compound & symmetry & case & functional & remark & formation energy with Fermi level at valence band top (charge 0) [eV] \\
\hline
luzonite Ga$_{0.75}$Al$_{0.25}$As & P$\bar{4}$3m, #215 & cobalt dopant on a gallium site (Co$_{\mathrm{Ga}}$), an ordered alloy, in the growth that favours it most, with chemical potentials relative to the elements of -0.17 eV for Co and -0.56 eV for Ga & r2SCAN with HSE06 band edges & not converged with the cell's size; not checked against measurements & 1.72 \\